DFT results

In the lab, B5H9 (I4mm) shows a density of 0.76 g/cm³ (tetragonal, single crystal). According to r2SCAN+D4, B5H9 (I4mm) has a mass density of 0.81 g/cm3.

At the r2SCAN meta-GGA level, CuFeSeS (Cmm2) shows a mass density of 4.73 g/cm3, a ΔE vs. competing phases of 15 meV/atom and a cohesive energy of 3.96 eV atom⁻¹.

In experiments on PtCu (rhombohedral mineral, R-3m), the density is 15.63 g/cm³ (calculated from X-ray cell). According to r2SCAN meta-GGA, PtCu (Pm-3m) has a mass density of 16.05 g/cm3, a ΔE vs. competing phases of 60 meV/atom, a cohesive energy of 4.91 eV atom⁻¹ and an electronic density of states at the Fermi level N(E_F) of 1.16 per eV per atom.

At the r2SCAN meta-GGA level, YCrS3 (Pnma) shows a mass density of 4.13 g/cm3 and a cohesive energy of 5.00 eV atom⁻¹.

At the r2SCAN meta-GGA level, LiNi3AlO5 (Cm) shows a modulus of rigidity of 109 GPa and a Young's modulus of 274 GPa.

At the r2SCAN meta-GGA level, CsAgF5 (P21) shows a V/N of 18.3 Å³/atom.

At the r2SCAN meta-GGA level, K6TiTe4 (Pmn21) shows a formation energy per atom of -1.07 eV atom⁻¹.

According to DD-r2SCANH, Li2BeO2 (I-42d) has a computed E_gap of 10.53 eV.